First-principles data

| compound | case | functional | remark | result |
|---|---|---|---|---|
| a-In–Ga–Zn–O with cation ratio In:Ga:Zn = 1:1:4 | O atom (neighbours Zn at 1.94 Å (which has 4 O), Zn at 1.97 Å (4 O), Zn at 2.13 Å (4 O), In at 2.13 Å (6 O)), defect-free, quenched sample 1, 1 eV broadening, energy scale calibrated to ZnO's measured peak | LAK with a full core hole on r2SCAN geometries | such values missed their lab check; a learned potential made the glass | O K-edge absorption onset at a cross section of 0.25 Mb 531.81 eV; spectral centroid E_c of the oxygen K-edge absorption in the range 528 to 548 eV 538.31 eV; energy position of peak 1 of 2 in the O K-edge X-ray absorption near-edge structure 533.8 eV; energy position of oxygen K-edge XANES peak 2 of 2 537.5 eV |
| amorphous Ga2O3 | O atom (neighbours Ga at 1.79 Å (which has 4 O), Ga at 1.79 Å (4 O)), defect-free, quenched sample 2, 1 eV broadening, energy scale calibrated to ZnO's measured peak | r2SCAN with a full core hole | such values missed their lab check; a learned potential made the glass | O K-edge absorption onset at a cross section of 0.25 Mb 531.96 eV; spectral centroid E_c of the oxygen K-edge absorption in the range 528 to 548 eV 538.87 eV; energy position of peak 1 of 3 in the O K-edge X-ray absorption near-edge structure 534.0 eV; energy position of oxygen K-edge XANES peak 2 of 3 539.0 eV; energy of the 3rd of 3 peaks in the O K-edge XAS spectrum 543.3 eV |
| In₂O₃ in the amorphous state | O atom (of those within 4 Å) whose 1s level changes most at an O vacancy (charge +2) | LAK with a full core hole on r2SCAN geometries | such values missed their lab check; a learned potential made the glass; some sites aren't minima in HSE06; some sites include a lasting rearrangement of the glass | photon energy at which the O K-edge absorption cross-section rises to 0.25 Mb (mean of 16 sites, 1 eV broadening, calibrated on the experimental ZnO peak) 531.14 eV; photon energy at which the O K-edge absorption cross-section rises to 0.25 Mb (lowest of 16 sites, 1 eV broadening, calibrated on the experimental ZnO peak) 530.49 eV; oxygen K-edge X-ray absorption threshold, highest of 16 sites, taken where the cross section reaches 0.25 Mb with 1 eV broadening and calibration against the measured peak of ZnO 532.00 eV; 1σ dispersion in the onset position of the oxygen K absorption edge over 16 sites 0.38 eV; onset energy E_onset of the O K absorption edge at 0.25 Mb (average of the 9 sites with a first coordination shell of 3 In, 1 eV broadening, calibrated against the measured ZnO peak) 530.99 eV; onset energy E_onset of the O K absorption edge at 0.25 Mb (average of the 7 sites with a first coordination shell of 4 In, 1 eV broadening, calibrated against the measured ZnO peak) 531.33 eV |
| amorphous In-Ga-Zn oxide (In:Ga:Zn = 1:3:2) | O atom (of a hydroxyl; neighbours Ga at 1.97 Å (which has 4 O), Zn at 2.00 Å (4 O), Zn at 2.08 Å (4 O); H at 1.013 Å; 1.01 Å from the defect) at interstitial H (charge +1; as a hydroxyl; nearest metals Ga at 2.5 Å, Zn at 2.6 Å, Zn at 2.6 Å, Zn at 2.7 Å and Zn at 2.7 Å), 1 eV broadening, energy scale calibrated to ZnO's measured peak | r2SCAN with a full core hole | such values missed their lab check; a learned potential made the glass | O K-edge absorption onset at a cross section of 0.25 Mb 533.97 eV; spectral centroid E_c of the oxygen K-edge absorption in the range 528 to 548 eV 539.78 eV; energy position of peak 1 of 2 in the O K-edge X-ray absorption near-edge structure 536.1 eV; energy position of oxygen K-edge XANES peak 2 of 2 539.2 eV |
| InGaZnO₄ in a low-density amorphous state at 5.53 g/cm³ | O atom (neighbours Ga at 1.85 Å (which has 4 O), Zn at 1.92 Å (4 O), In at 2.14 Å (5 O), Zn at 2.42 Å (3 O); 2.54 Å from the defect) at an O vacancy (charge 0; the missing O was bonded to 1 Ga and 2 Zn; nearest metals Zn at 1.7 Å, Ga at 1.9 Å, Zn at 2.5 Å, Zn at 3.3 Å and Ga at 3.8 Å), 1 eV broadening, energy scale calibrated to ZnO's measured peak | LAK with a full core hole on r2SCAN geometries | such values missed their lab check; a learned potential made the glass; it may ionize in a larger cell | O K-edge absorption onset at a cross section of 0.25 Mb 532.12 eV; spectral centroid E_c of the oxygen K-edge absorption in the range 528 to 548 eV 538.39 eV; energy position of peak 1 of 3 in the O K-edge X-ray absorption near-edge structure 535.2 eV; energy position of oxygen K-edge XANES peak 2 of 3 539.0 eV; energy of the 3rd of 3 peaks in the O K-edge XAS spectrum 543.7 eV |
| a-In–Ga–Zn–O with cation ratio In:Ga:Zn = 5:1:6 | O atom (neighbours Ga at 1.87 Å (which has 4 O), Zn at 2.01 Å (4 O), In at 2.09 Å (5 O); 2.37 Å from the defect) at an O vacancy (charge +2; the missing O was bonded to 2 In and 1 Zn; nearest metals Zn at 2.1 Å, In at 2.4 Å, In at 2.4 Å, Zn at 3.0 Å and In at 3.3 Å), 1 eV broadening, energy scale calibrated to ZnO's measured peak | r2SCAN with a full core hole | such values missed their lab check; a learned potential made the glass; includes a lasting rearrangement of the glass | O K-edge absorption onset at a cross section of 0.25 Mb 531.64 eV; spectral centroid E_c of the oxygen K-edge absorption in the range 528 to 548 eV 538.45 eV; energy position of peak 1 of 3 in the O K-edge X-ray absorption near-edge structure 532.7 eV; energy position of oxygen K-edge XANES peak 2 of 3 537.3 eV; energy of the 3rd of 3 peaks in the O K-edge XAS spectrum 544.4 eV |
| amorphous In-Ga-Zn oxide (In:Ga:Zn = 1:3:6) | O atom (neighbours Ga at 1.92 Å (which has 5 O), Zn at 1.96 Å (4 O), Zn at 1.97 Å (5 O), Zn at 2.09 Å (5 O)), defect-free, quenched sample 2, 1 eV broadening, energy scale calibrated to ZnO's measured peak | r2SCAN with half a core hole | such values missed their lab check; a learned potential made the glass | O K-edge absorption onset at a cross section of 0.25 Mb 531.95 eV; spectral centroid E_c of the oxygen K-edge absorption in the range 528 to 548 eV 539.15 eV; energy position of peak 1 of 3 in the O K-edge X-ray absorption near-edge structure 534.0 eV; energy position of oxygen K-edge XANES peak 2 of 3 536.7 eV; energy of the 3rd of 3 peaks in the O K-edge XAS spectrum 541.8 eV |
| non-crystalline In-Zn oxide of metal composition In:Zn = 1:3 | O atom (neighbours Zn at 1.91 Å (which has 3 O), Zn at 2.01 Å (4 O), Zn at 2.08 Å (4 O), Zn at 2.11 Å (4 O), Zn at 2.47 Å (5 O)), defect-free, quenched sample 3, 1 eV broadening, energy scale calibrated to ZnO's measured peak | r2SCAN with a full core hole | such values missed their lab check; a learned potential made the glass | O K-edge absorption onset at a cross section of 0.25 Mb 531.84 eV; spectral centroid E_c of the oxygen K-edge absorption in the range 528 to 548 eV 538.50 eV; energy position of peak 1 of 3 in the O K-edge X-ray absorption near-edge structure 533.5 eV; energy position of oxygen K-edge XANES peak 2 of 3 543.1 eV; energy of the 3rd of 3 peaks in the O K-edge XAS spectrum 547.2 eV |
| amorphous In-Ga-Zn oxide (In:Ga:Zn = 2:1:1) | O atom (neighbours Ga at 1.96 Å (which has 5 O), In at 2.03 Å (5 O), In at 2.18 Å (5 O), In at 2.35 Å (6 O)), defect-free, quenched sample 1, 1 eV broadening, energy scale calibrated to ZnO's measured peak | r2SCAN with a full core hole | such values missed their lab check; a learned potential made the glass | O K-edge absorption onset at a cross section of 0.25 Mb 531.81 eV; spectral centroid E_c of the oxygen K-edge absorption in the range 528 to 548 eV 538.56 eV; energy position of peak 1 of 5 in the O K-edge X-ray absorption near-edge structure 533.0 eV; energy position of oxygen K-edge XANES peak 2 of 5 534.8 eV; energy of the 3rd of 5 peaks in the O K-edge XAS spectrum 537.1 eV; O K-edge XAS peak position (4th of 5 peaks) 538.8 eV |
| a-In–Ga–Zn–O with cation ratio In:Ga:Zn = 1:1:2 | O atom (neighbours Ga at 1.89 Å (which has 3 O), Zn at 1.98 Å (4 O), Zn at 2.07 Å (4 O), In at 2.27 Å (6 O); 2.43 Å from the defect) at an O vacancy (charge 0; the missing O was bonded to 2 Ga and 1 Zn; nearest metals Ga at 1.4 Å, Ga at 1.4 Å, Zn at 2.1 Å, In at 3.1 Å and Zn at 3.2 Å), 1 eV broadening, energy scale calibrated to ZnO's measured peak | r2SCAN with a full core hole | such values missed their lab check; a learned potential made the glass | O K-edge absorption onset at a cross section of 0.25 Mb 532.14 eV; spectral centroid E_c of the oxygen K-edge absorption in the range 528 to 548 eV 538.57 eV; energy position of peak 1 of 2 in the O K-edge X-ray absorption near-edge structure 533.6 eV; energy position of oxygen K-edge XANES peak 2 of 2 544.7 eV |
| non-crystalline In-Zn oxide of metal composition In:Zn = 1:1 | O atom (neighbours Zn at 2.01 Å (which has 4 O), Zn at 2.05 Å (4 O), In at 2.18 Å (6 O), In at 2.19 Å (6 O)), defect-free, quenched sample 1, 1 eV broadening, energy scale calibrated to ZnO's measured peak | r2SCAN with half a core hole | such values missed their lab check; a learned potential made the glass | O K-edge absorption onset at a cross section of 0.25 Mb 531.49 eV; spectral centroid E_c of the oxygen K-edge absorption in the range 528 to 548 eV 538.59 eV; energy position of peak 1 of 3 in the O K-edge X-ray absorption near-edge structure 533.1 eV; energy position of oxygen K-edge XANES peak 2 of 3 537.4 eV; energy of the 3rd of 3 peaks in the O K-edge XAS spectrum 540.5 eV |
| a-In–Ga–Zn–O with cation ratio In:Ga:Zn = 3:1:2 | O atom (neighbours Ga at 2.02 Å (which has 6 O), In at 2.17 Å (6 O), In at 2.19 Å (6 O), In at 2.22 Å (6 O)), defect-free, quenched sample 3, 1 eV broadening, energy scale calibrated to ZnO's measured peak | r2SCAN with a full core hole | such values missed their lab check; a learned potential made the glass | O K-edge absorption onset at a cross section of 0.25 Mb 531.95 eV; spectral centroid E_c of the oxygen K-edge absorption in the range 528 to 548 eV 538.21 eV; energy position of peak 1 of 2 in the O K-edge X-ray absorption near-edge structure 534.3 eV; energy position of oxygen K-edge XANES peak 2 of 2 538.4 eV |
| amorphous In-Ga-Zn oxide (In:Ga:Zn = 4:1:1) | O atom (neighbours In at 2.06 Å (which has 5 O), In at 2.09 Å (5 O), In at 2.11 Å (5 O)), defect-free, quenched sample 1, 1 eV broadening, energy scale calibrated to ZnO's measured peak | r2SCAN with a full core hole | such values missed their lab check; a learned potential made the glass | O K-edge absorption onset at a cross section of 0.25 Mb 531.10 eV; spectral centroid E_c of the oxygen K-edge absorption in the range 528 to 548 eV 538.28 eV; energy position of peak 1 of 2 in the O K-edge X-ray absorption near-edge structure 533.0 eV; energy position of oxygen K-edge XANES peak 2 of 2 538.2 eV |
| amorphous In-Ga-Zn oxide (In:Ga:Zn = 10:1:1) | O atom (neighbours In at 2.13 Å (which has 5 O), In at 2.14 Å (5 O), In at 2.16 Å (5 O), In at 2.22 Å (6 O)), defect-free, quenched sample 3, rearranged to a lower form, 1 eV broadening, energy scale calibrated to ZnO's measured peak | r2SCAN with half a core hole | such values missed their lab check; a learned potential made the glass | O K-edge absorption onset at a cross section of 0.25 Mb 531.28 eV; spectral centroid E_c of the oxygen K-edge absorption in the range 528 to 548 eV 538.79 eV; energy position of peak 1 of 4 in the O K-edge X-ray absorption near-edge structure 533.3 eV; energy position of oxygen K-edge XANES peak 2 of 4 536.0 eV; energy of the 3rd of 4 peaks in the O K-edge XAS spectrum 539.7 eV; O K-edge XAS peak position (4th of 4 peaks) 545.8 eV |
| a-In–Ga–Zn–O with cation ratio In:Ga:Zn = 2:2:1 | O atom (neighbours Ga at 1.81 Å (which has 4 O), In at 2.01 Å (5 O), Zn at 2.07 Å (4 O)), defect-free, quenched sample 4, 1 eV broadening, energy scale calibrated to ZnO's measured peak | r2SCAN with half a core hole | such values missed their lab check; a learned potential made the glass | O K-edge absorption onset at a cross section of 0.25 Mb 531.34 eV; spectral centroid E_c of the oxygen K-edge absorption in the range 528 to 548 eV 538.81 eV; energy position of peak 1 of 2 in the O K-edge X-ray absorption near-edge structure 535.3 eV; energy position of oxygen K-edge XANES peak 2 of 2 537.5 eV |
| amorphous In-Ga-Zn oxide (In:Ga:Zn = 4:2:3) | O atom (neighbours Zn at 1.95 Å (which has 4 O), Zn at 1.97 Å (5 O), In at 2.29 Å (6 O), In at 2.52 Å (5 O)), defect-free, quenched sample 4, 1 eV broadening, energy scale calibrated to ZnO's measured peak | r2SCAN with half a core hole | such values missed their lab check; a learned potential made the glass | O K-edge absorption onset at a cross section of 0.25 Mb 531.11 eV; spectral centroid E_c of the oxygen K-edge absorption in the range 528 to 548 eV 538.26 eV; energy position of peak 1 of 2 in the O K-edge X-ray absorption near-edge structure 533.5 eV; energy position of oxygen K-edge XANES peak 2 of 2 536.5 eV |